| Formula | Case | Functional | Remark | Result |
|---|---|---|---|---|
| restructured bare β-Si3N4(0001) surface | one impact of a neutral 25 eV Ar atom, perpendicular impact on a slab at 0 K, lateral offsets of 0.67 Å from N lying 0.5 Å below the uppermost host atom and 1.64 Å from Si lying 0.9 Å below it, depth negative above that atom | r²SCAN molecular dynamics | one trajectory, not a mean | E_k(slab) after 295.5 fs 4.82 eV |
| initially bare α-Al2O3(1-102), after replacing 8.2 O per nm² by S | reaction O(surface) + H2S(g) → S(surface) + H2O(g), cell area 1.22 nm² | RPBE//r²SCAN+rVV10 | not checked against measurements; a rebuilt layer, which a real surface needn't reach | average reaction energy from zero to this coverage 0.42 eV; mean differential reaction energy over the coverage step from 6.6 per nm² to this coverage 0.47 eV |
| reaction 1/2 [ScBr3]2(g) + 5/2 SiH3N(CH3)2(g) → ScSi(s) + 5/2 CH3NCH2(g) + 3/2 SiBr2(g) + 5 H2(g) | - | rev-vdW-DF2 | this method missed its lab check, putting depositions too far uphill | electronic reaction energy ΔE_r 6.78 eV; Gibbs free energy change at 200 °C for gaseous reactants and products each at 1 bar 2.48 eV; Gibbs free energy change at 300 °C for gaseous reactants and products each at 1 bar 1.73 eV; Gibbs free energy change at 400 °C for gaseous reactants and products each at 1 bar 0.97 eV |
| normal spinel magnesium aluminate | Pt at an interstitial site (Pt_i) | r²SCAN with HSE06 band edges | a lower state may be missing; the guest may have taken a host atom's site; a further charge may be stable | upper limit of the stable charge-state range 4 e; lowest stable charge state -2 e |